Relaxed structures from a DFT study of Ni on Zr's site at the I2 stacking fault on (0001) in Zr (P63/mmc)

They can include metastable forms and reference structures, such as a clean host or a free molecule. Learned potentials proposed many of the starting structures, and made any amorphous part.

A guest at one site (NiZr119), relaxed in r2SCAN:
120
Lattice="9.7341 -5.62 0 0 11.24 0 -1.6224 -0.9367 25.819" pbc="T T T"
Ni -0.004 -0.003 0.114
Zr 1.553 -0.898 2.436
Zr -0.001 1.793 2.436
Zr 8.176 4.72 2.445
Zr 8.112 -0.969 2.536
Zr 4.837 -0.925 2.533
Zr 6.514 1.889 2.533
Zr 1.617 4.651 2.533
Zr 4.894 4.696 2.533
Zr 3.217 7.509 2.536
Zr 6.457 -3.731 2.562
Zr 3.275 1.891 2.562
Zr -0.002 7.456 2.562
Zr -0.002 -0.002 5.026
Zr 4.87 -2.815 5.119
Zr 8.132 -2.824 5.099
Zr 3.221 -0.016 5.098
Zr 6.485 -0.002 5.089
Zr 1.597 2.797 5.098
Zr 4.859 2.805 5.119
Zr 8.107 2.831 5.101
Zr -0.002 5.625 5.119
Zr 3.241 5.617 5.089
Zr 6.505 5.605 5.101
Zr 1.62 8.454 5.099
Zr 6.487 -3.752 7.705
Zr 1.614 -0.939 7.686
Zr 4.859 -0.937 7.695
Zr 8.103 -0.944 7.695
Zr -0.005 1.867 7.686
Zr 3.237 1.868 7.703
Zr 6.487 1.868 7.696
Zr 1.618 4.676 7.695
Zr 4.862 4.683 7.696
Zr 8.109 4.682 7.684
Zr -0.005 7.493 7.705
Zr 3.235 7.488 7.695
Zr 4.86 -2.814 10.295
Zr 8.107 -2.815 10.293
Zr -0.009 -0.006 10.279
Zr 3.237 -0.005 10.291
Zr 6.482 -0.006 10.288
Zr 1.614 2.805 10.291
Zr 4.859 2.805 10.296
Zr 8.103 2.806 10.292
Zr -0.006 5.616 10.295
Zr 3.237 5.616 10.288
Zr 6.482 5.614 10.292
Zr 1.616 8.427 10.293
Zr 8.117 -4.684 12.891
Zr 3.25 -1.872 12.893
Zr 6.495 -1.872 12.892
Zr 1.623 0.937 12.884
Zr 4.871 0.937 12.89
Zr 8.115 0.94 12.887
Zr 0.005 3.75 12.893
Zr 3.247 3.749 12.89
Zr 6.493 3.748 12.896
Zr 1.627 6.56 12.892
Zr 4.872 6.557 12.887
Zr 0.002 9.371 12.891
Zr 6.494 -3.746 15.486
Zr 1.624 -0.935 15.486
Zr 4.871 -0.934 15.493
Zr 8.115 -0.933 15.484
Zr 0.003 1.873 15.486
Zr 3.246 1.874 15.482
Zr 6.491 1.874 15.487
Zr 1.627 4.685 15.493
Zr 4.869 4.684 15.487
Zr 8.114 4.684 15.491
Zr 0.003 7.497 15.486
Zr 3.25 7.494 15.484
Zr 8.113 -4.694 18.096
Zr 3.243 -1.872 18.084
Zr 6.49 -1.876 18.084
Zr 1.623 0.937 18.076
Zr 4.869 0.938 18.085
Zr 8.112 0.938 18.075
Zr 0 3.744 18.084
Zr 3.248 3.747 18.085
Zr 6.499 3.752 18.097
Zr 1.621 6.558 18.084
Zr 4.869 6.556 18.075
Zr -0.008 9.372 18.096
Zr 8.113 -0.93 20.647
Zr 3.241 1.871 20.65
Zr 3.251 7.49 20.647
Zr 6.514 -3.76 20.662
Zr 1.601 -0.95 20.662
Zr 4.867 -0.937 20.672
Zr -0.022 1.861 20.662
Zr 6.489 1.898 20.66
Zr 1.623 4.683 20.672
Zr 4.889 4.67 20.66
Zr 8.114 4.684 20.743
Zr 0.001 7.52 20.662
Zr 3.215 -1.854 23.235
Zr 6.486 -1.91 23.234
Zr 1.646 0.95 23.21
Zr 8.111 0.909 23.211
Zr 4.9 0.952 23.236
Zr 0.002 3.711 23.235
Zr 3.275 3.767 23.236
Zr 1.59 6.572 23.234
Zr 4.843 6.57 23.211
Zr 8.112 -4.752 23.329
Zr 6.546 3.779 23.324
Zr -0.059 9.4 23.329
Zr 6.454 -3.816 25.795
Zr 8.11 -0.983 25.789
Zr 1.577 -0.87 25.794
Zr 4.869 -0.938 25.793
Zr 0.035 1.801 25.794
Zr 3.284 1.896 25.789
Zr 6.572 1.884 25.795
Zr 1.623 4.685 25.793
Zr 4.918 4.749 25.795
Zr -0.078 7.497 25.795
Zr 3.204 7.515 25.789

A guest at one site (NiZr119), relaxed in r2SCAN:
120
Lattice="9.7341 -5.62 0 0 11.24 0 -1.6224 -0.9367 25.819" pbc="T T T"
Zr 3.243 0.068 0.086
Zr 1.68 2.774 0.086
Zr 4.809 2.776 0.076
Zr 8.15 -0.96 2.548
Zr 8.068 4.658 2.547
Zr 3.243 7.538 2.548
Zr 6.483 -3.748 2.552
Zr 1.581 -0.867 2.556
Zr 4.9 -0.871 2.555
Zr 0.039 1.803 2.556
Zr 6.435 1.804 2.555
Zr 1.696 4.679 2.555
Zr 4.78 4.671 2.555
Zr -0.004 7.489 2.552
Ni 3.246 1.874 2.672
Zr 3.24 0.079 5.004
Zr 1.688 2.766 5.004
Zr 4.793 2.767 5.011
Zr 4.859 -2.781 5.108
Zr 8.136 -2.825 5.105
Zr -0.039 -0.023 5.135
Zr 6.518 -0.022 5.134
Zr 8.077 2.794 5.104
Zr 0.021 5.599 5.108
Zr 6.459 5.598 5.104
Zr 3.24 5.655 5.134
Zr 1.622 8.458 5.105
Zr 3.237 1.869 7.612
Zr 6.484 -3.753 7.675
Zr 1.641 -0.928 7.687
Zr 4.833 -0.926 7.688
Zr 8.093 -0.936 7.705
Zr 0.017 1.885 7.687
Zr 6.461 1.884 7.689
Zr 1.614 4.649 7.688
Zr 4.862 4.653 7.689
Zr 8.112 4.683 7.705
Zr -0.008 7.491 7.675
Zr 3.236 7.477 7.705
Zr 4.864 -2.814 10.278
Zr 8.103 -2.816 10.279
Zr -0.007 -0.004 10.291
Zr 3.237 0.002 10.273
Zr 6.483 -0.004 10.292
Zr 1.62 2.802 10.273
Zr 4.855 2.803 10.272
Zr 8.107 2.803 10.281
Zr -0.005 5.619 10.278
Zr 3.238 5.617 10.292
Zr 6.481 5.619 10.281
Zr 1.613 8.426 10.279
Zr 8.115 -4.68 12.881
Zr 3.247 -1.869 12.875
Zr 6.493 -1.873 12.882
Zr 1.627 0.939 12.883
Zr 4.87 0.94 12.88
Zr 8.118 0.938 12.883
Zr 0.005 3.747 12.875
Zr 3.249 3.748 12.88
Zr 6.491 3.748 12.877
Zr 1.624 6.56 12.882
Zr 4.871 6.562 12.883
Zr 0.004 9.368 12.881
Zr 6.494 -3.746 15.48
Zr 1.627 -0.934 15.478
Zr 4.87 -0.935 15.473
Zr 8.119 -0.935 15.477
Zr 0.004 1.876 15.478
Zr 3.249 1.876 15.479
Zr 6.493 1.874 15.476
Zr 1.625 4.685 15.473
Zr 4.87 4.686 15.476
Zr 8.116 4.686 15.474
Zr 0.003 7.497 15.48
Zr 3.249 7.499 15.477
Zr 8.115 -4.683 18.074
Zr 3.244 -1.872 18.073
Zr 6.49 -1.872 18.069
Zr 1.624 0.938 18.079
Zr 4.868 0.939 18.074
Zr 8.113 0.937 18.078
Zr 0 3.745 18.073
Zr 3.247 3.746 18.074
Zr 6.492 3.748 18.069
Zr 1.624 6.556 18.069
Zr 4.868 6.557 18.078
Zr 0.001 9.369 18.074
Zr 4.866 -0.936 20.646
Zr 1.622 4.682 20.646
Zr 8.112 4.684 20.649
Zr 6.493 -3.747 20.656
Zr 1.622 -0.927 20.667
Zr 8.114 -0.938 20.657
Zr 0.008 1.868 20.667
Zr 3.236 1.868 20.667
Zr 6.488 1.873 20.655
Zr 4.866 4.682 20.655
Zr 0.001 7.496 20.656
Zr 3.245 7.496 20.657
Zr 8.133 -4.669 23.241
Zr 3.219 -1.86 23.239
Zr 6.482 -1.871 23.227
Zr 4.846 0.95 23.238
Zr -0.001 3.718 23.239
Zr 3.246 3.721 23.238
Zr 6.493 3.749 23.227
Zr 1.62 6.549 23.227
Zr 0.023 9.378 23.241
Zr 1.62 0.935 23.319
Zr 8.112 0.938 23.251
Zr 4.868 6.556 23.251
Zr 6.519 -3.768 25.812
Zr 3.248 -3.711 25.808
Zr 4.888 -0.95 25.786
Zr 6.458 1.851 25.812
Zr -1.59 4.668 25.808
Zr 1.621 4.709 25.786
Zr 4.832 4.667 25.812
Zr 8.087 4.669 25.785
Zr -0.003 7.529 25.812

A guest at one site (NiZr119), relaxed in r2SCAN:
120
Lattice="9.7341 -5.62 0 0 11.24 0 -1.6224 -0.9367 25.819" pbc="T T T"
Zr 4.867 -2.805 0.005
Zr 0.004 0.003 0.01
Zr 3.237 0 0.016
Zr 1.617 2.805 0.016
Zr 4.853 2.803 0.001
Zr 0.004 5.619 0.005
Zr 8.084 -0.95 2.548
Zr 3.219 7.477 2.548
Zr 6.502 -3.757 2.588
Zr 1.657 -0.938 2.608
Zr 4.827 -0.902 2.603
Zr 0.015 1.906 2.608
Zr 6.491 1.875 2.555
Zr 1.631 4.633 2.603
Zr 4.869 4.685 2.555
Zr 8.092 4.673 2.566
Zr -0.004 7.511 2.588
Zr 3.218 1.859 2.66
Zr 4.854 -2.804 5.105
Zr -0.057 -0.032 5.114
Zr 6.519 -0.009 5.117
Zr 4.84 2.796 5.126
Zr -0.003 5.608 5.105
Zr 3.251 5.652 5.117
Zr 8.116 -2.812 5.161
Zr 8.068 2.788 5.165
Zr 6.447 5.594 5.165
Zr 1.622 8.436 5.161
Zr 3.252 0.115 5.357
Zr 1.724 2.76 5.357
Zr 6.392 -3.816 7.723
Zr 4.929 -1.035 7.698
Zr 8.125 -0.971 7.721
Zr 1.472 -0.913 7.696
Zr -0.055 1.733 7.696
Zr 6.211 1.751 7.729
Ni 3.309 1.911 7.743
Zr 4.621 4.504 7.729
Zr 7.976 4.606 7.731
Zr 1.567 4.787 7.698
Zr -0.11 7.445 7.723
Zr 3.221 7.524 7.721
Zr 3.28 0.124 10.008
Zr 1.746 2.78 10.008
Zr 4.887 -2.781 10.334
Zr 8.146 -2.842 10.265
Zr -0.044 -0.025 10.3
Zr 6.533 -0.03 10.315
Zr 8.093 2.773 10.294
Zr 0.034 5.624 10.334
Zr 6.448 5.624 10.294
Zr 3.239 5.674 10.315
Zr 1.611 8.478 10.265
Zr 4.899 2.829 10.352
Zr 1.666 0.963 12.744
Zr 3.246 -1.818 12.8
Zr 4.861 0.906 12.84
Zr 0.048 3.722 12.8
Zr 3.214 3.758 12.84
Zr 8.107 -4.686 12.892
Zr 6.522 -1.89 12.905
Zr 8.111 0.945 12.909
Zr 6.475 3.739 12.888
Zr 1.623 6.594 12.905
Zr 4.873 6.553 12.909
Zr -0.006 9.365 12.892
Zr 1.634 -0.911 15.426
Zr 0.027 1.872 15.426
Zr 3.243 1.873 15.432
Zr 6.5 -3.753 15.495
Zr 8.144 -0.95 15.46
Zr 4.871 -0.938 15.456
Zr 6.477 1.861 15.468
Zr 1.622 4.689 15.456
Zr 4.85 4.68 15.468
Zr 8.112 4.684 15.481
Zr -0.001 7.507 15.495
Zr 3.248 7.529 15.46
Zr 3.239 -1.866 18.047
Zr 1.619 0.936 18.039
Zr 0.003 3.739 18.047
Zr 8.119 -4.676 18.065
Zr 6.487 -1.867 18.063
Zr 4.862 0.939 18.055
Zr 8.11 0.934 18.065
Zr 3.243 3.743 18.055
Zr 6.489 3.747 18.06
Zr 1.626 6.553 18.063
Zr 4.863 6.558 18.065
Zr 0.009 9.371 18.065
Zr 6.488 -3.746 20.646
Zr 1.621 -0.931 20.64
Zr 4.865 -0.939 20.638
Zr 8.111 -0.941 20.639
Zr 0.004 1.871 20.64
Zr 3.237 1.87 20.636
Zr 6.485 1.874 20.64
Zr 1.619 4.684 20.638
Zr 4.864 4.681 20.64
Zr 8.109 4.683 20.639
Zr -0.001 7.494 20.646
Zr 3.239 7.496 20.639
Zr 8.111 -4.69 23.232
Zr 3.233 -1.878 23.23
Zr 6.487 -1.872 23.229
Zr 1.619 0.936 23.238
Zr 4.857 0.939 23.221
Zr 8.108 0.928 23.23
Zr -0.011 3.74 23.23
Zr 3.24 3.738 23.221
Zr 6.494 3.75 23.23
Zr 1.621 6.555 23.229
Zr 4.857 6.559 23.23
Zr -0.007 9.371 23.232
Zr 6.492 -3.761 25.807
Zr 4.851 -0.941 25.797
Zr 6.484 1.867 25.805
Zr 1.609 4.673 25.797
Zr 4.858 4.684 25.805
Zr -0.012 7.504 25.807

A guest at one site (NiZr119), relaxed in r2SCAN:
120
Lattice="9.7341 -5.62 0 0 11.24 0 -1.6224 -0.9367 25.819" pbc="T T T"
Zr 6.487 -3.751 2.562
Zr 1.613 -0.936 2.575
Zr 4.863 -0.936 2.57
Zr 8.105 -0.943 2.572
Zr -0.004 1.865 2.575
Zr 3.238 1.87 2.56
Zr 6.488 1.87 2.572
Zr 1.621 4.68 2.57
Zr 4.864 4.684 2.572
Zr 8.114 4.685 2.577
Zr -0.005 7.494 2.562
Zr 3.236 7.491 2.572
Zr 4.86 -2.814 5.134
Zr 8.12 -2.824 5.15
Zr 3.228 -0.013 5.144
Zr 1.603 2.803 5.144
Zr 4.853 2.802 5.134
Zr 8.101 2.823 5.147
Zr -0.007 5.616 5.134
Zr 6.495 5.604 5.147
Zr 1.614 8.444 5.15
Zr 0.003 0.002 5.197
Zr 6.483 -0.008 5.161
Zr 3.234 5.619 5.161
Zr 6.449 -3.74 7.698
Zr 8.104 -0.966 7.743
Zr 4.822 -0.937 7.74
Zr 3.232 1.866 7.708
Zr 6.488 1.882 7.73
Zr 1.6 4.645 7.74
Zr 4.874 4.678 7.73
Zr -0.014 7.455 7.698
Zr 3.215 7.501 7.743
Zr 1.562 -0.914 7.77
Zr -0.011 1.81 7.77
Zr 8.16 4.712 7.781
Zr 8.11 -2.856 10.302
Zr 4.858 -2.816 10.306
Zr 3.135 -0.02 10.313
Zr 6.471 -0.012 10.304
Zr 1.55 2.725 10.313
Zr 4.824 2.785 10.294
Zr 8.1 2.819 10.289
Zr -0.01 5.615 10.306
Zr 3.225 5.61 10.304
Zr 6.491 5.605 10.289
Zr 1.581 8.452 10.302
Ni -0.468 -0.27 10.467
Zr 8.18 -4.681 12.816
Zr 0.036 9.425 12.816
Zr 3.293 -1.883 12.902
Zr 6.534 -1.863 12.884
Zr 1.629 0.941 12.876
Zr 4.87 0.934 12.868
Zr 8.137 0.986 12.868
Zr 6.486 3.745 12.887
Zr 0.016 3.794 12.902
Zr 3.244 3.751 12.868
Zr 1.653 6.59 12.884
Zr 4.922 6.554 12.868
Zr 6.533 -3.749 15.438
Zr 8.136 4.697 15.424
Zr 0.02 7.533 15.438
Zr 1.634 -0.923 15.453
Zr 4.889 -0.926 15.473
Zr 8.135 -0.914 15.476
Zr 0.017 1.877 15.453
Zr 3.243 1.873 15.452
Zr 6.5 1.88 15.466
Zr 1.643 4.697 15.473
Zr 4.878 4.689 15.466
Zr 3.276 7.502 15.476
Zr 8.127 -4.68 18.047
Zr 0.011 9.378 18.047
Zr 3.255 -1.863 18.063
Zr 6.503 -1.871 18.053
Zr 1.634 0.943 18.054
Zr 4.882 0.946 18.055
Zr 8.127 0.948 18.053
Zr 0.014 3.751 18.063
Zr 3.26 3.755 18.055
Zr 6.507 3.757 18.054
Zr 1.631 6.567 18.053
Zr 4.885 6.564 18.053
Zr 6.498 -3.743 20.63
Zr 1.629 -0.934 20.635
Zr 4.876 -0.932 20.636
Zr 8.119 -0.931 20.634
Zr 0.006 1.878 20.635
Zr 3.253 1.878 20.633
Zr 6.497 1.88 20.635
Zr 1.631 4.689 20.636
Zr 4.876 4.687 20.635
Zr 8.12 4.688 20.631
Zr 0.007 7.499 20.63
Zr 3.253 7.497 20.634
Zr 8.114 -4.682 23.219
Zr 3.248 -1.871 23.221
Zr 6.493 -1.873 23.219
Zr 1.626 0.939 23.216
Zr 4.871 0.939 23.22
Zr 8.115 0.939 23.217
Zr 0.004 3.749 23.221
Zr 3.248 3.749 23.22
Zr 6.493 3.749 23.222
Zr 1.624 6.559 23.219
Zr 4.87 6.559 23.217
Zr 0.002 9.368 23.219
Zr 6.49 -3.747 25.802
Zr -1.622 -0.936 25.804
Zr 1.623 -0.937 25.8
Zr 4.869 -0.936 25.807
Zr 8.111 -0.936 25.8
Zr 0 1.874 25.8
Zr 3.246 1.874 25.8
Zr 6.489 1.875 25.804
Zr 1.624 4.685 25.807
Zr 4.868 4.683 25.804
Zr 0 7.494 25.802
Zr 3.245 7.493 25.8
